Simulation summary

AlMo3Zr2 (space group P6_3/mmc) | r²SCAN | energy given off on taking up F2 9.97 eV per molecule | mass that the first step takes up as F2 30.6 %
Sb4Zr5 (space group P6_3/mcm) | r²SCAN (remark: the crystal is unstable) | energy given off on taking up F2 9.88 eV per molecule
GeSb3Zr5 (space group P6_3/mcm), species: F2, start: crystal | GGA-PBE | energy given off on taking up F2 8.62 eV per molecule | mass that the first step takes up as F2 19.8 %